DFT results

Q: What does r2SCAN give for tetragonal CoMn4N4 (I4/m, no. 87)?
A: The maximum local magnetic moment is 3.19 μ_B, the net magnetization is 0.00 T, the Fermi-level spin polarization magnitude is 0.00 % and the min(E_non-FM) − EFM is -154.6 meV per magnetic atom.

Task: estimate the r2SCAN result for cubic La3Tl (Pm-3m, no. 221) (remark: the magnetic order is undecided).
Answer: maximum local magnetic moment 0.23 μ_B, net magnetization 0.09 T, Fermi-level spin polarization magnitude 17 % and min(E_non-FM) − EFM 3 meV per magnetic atom

Q: What does r2SCAN give for monoclinic CsCu2Al3O6 (P21/m, no. 11)?
A: The maximum local magnetic moment is 0.07 μ_B, the net magnetization is 0.00 T, the Fermi-level spin polarization magnitude is 85 % and the min(E_non-FM) − EFM is 5 meV per magnetic atom.

Q: What does r2SCAN give for Tl2TaO4 (I4/mmm) (remark: the magnetic order is undecided)?
A: The maximum local magnetic moment is 0.10 μ_B, the net magnetization is 0.03 T, the Fermi-level spin polarization magnitude is 5 % and the min(E_non-FM) − EFM is 1 meV per magnetic atom.

Q: What does r2SCAN+U give for rhombohedral Ba2NiNbO6 (R-3m, no. 166) (remark: the magnetic order is undecided)?
A: The maximum local magnetic moment is 1.57 μ_B, the net magnetization is 0.09 T, the Fermi-level spin polarization magnitude is 100 % and the min(E_non-FM) − EFM is 0.0 meV per magnetic atom.

Task: estimate the r2SCAN+D4 result for tetragonal Hf4TiPo2 (I4/mmm, no. 139) (remark: the magnetic order is undecided).
Answer: maximum local magnetic moment 0.48 μ_B, net magnetization 0.00 T, Fermi-level spin polarization magnitude 0.00 % and min(E_non-FM) − EFM -3.7 meV per magnetic atom

Q: What does r2SCAN give for orthorhombic NaRhRuO4 (Pnma, no. 62)?
A: The maximum local magnetic moment is 0.90 μ_B, the net magnetization is 0.00 T and the min(E_non-FM) − EFM is -45 meV per magnetic atom.

Q: What does r2SCAN give for tetragonal CoGa2 (P4/mmm, no. 123) (remark: the magnetic order is undecided)?
A: The maximum local magnetic moment is 0.07 μ_B, the net magnetization is 0.02 T, the Fermi-level spin polarization magnitude is 4 % and the min(E_non-FM) − EFM is 0.0 meV per magnetic atom.

Task: estimate the r2SCAN result for spinel LiTi2O4 (remark: the magnetic order is undecided).
Answer: maximum local magnetic moment 0.20 μ_B, net magnetization 0.09 T, Fermi-level spin polarization magnitude 23 % and min(E_non-FM) − EFM 4 meV per magnetic atom

Task: estimate the PBE0 result for triclinic Ba7Ca8Ni(O2)16 (P1, no. 1) (remark: the magnetic order is undecided).
Answer: maximum local magnetic moment 1.60 μ_B and net magnetization 0.03 T

Task: estimate the r2SCAN+U result for orthorhombic Fe2W2MoO12 (Pbcn, no. 60).
Answer: maximum local magnetic moment 4.04 μ_B, net magnetization 0.00 T and min(E_non-FM) − EFM -6 meV per magnetic atom

Q: What does r2SCAN give for antiperovskite Fe2Ni2N (P4/mmm, no. 123)?
A: The maximum local magnetic moment is 2.62 μ_B, the net magnetization is 1.50 T, the Fermi-level spin polarization magnitude is 58 % and the min(E_non-FM) − EFM is 98 meV per magnetic atom.

Task: estimate the r2SCAN+U result for monoclinic Y11CrW12O48 (P2/m, no. 10) (remark: the magnetic order is undecided).
Answer: maximum local magnetic moment 2.51 μ_B, net magnetization 0.19 T and min(E_non-FM) − EFM 0.0 meV per magnetic atom

Q: What does r2SCAN give for Co6NbTe3 (P21/m) (remark: the magnetic order is undecided)?
A: The maximum local magnetic moment is 1.84 μ_B, the net magnetization is 0.20 T and the Fermi-level spin polarization magnitude is 4 %.

Q: What does r2SCAN+rVV10 give for CsLi3Ba4Sb3 (P-6m2) (remark: the magnetic order is undecided)?
A: The maximum local magnetic moment is 0.12 μ_B, the net magnetization is 0.04 T and the Fermi-level spin polarization magnitude is 19 %.

Task: estimate the r2SCAN+U result for triclinic CoFe7Mo12O48 (P1, no. 1) (remark: the magnetic order is undecided).
Answer: maximum local magnetic moment 4.02 μ_B, net magnetization 0.05 T and min(E_non-FM) − EFM -6 meV per magnetic atom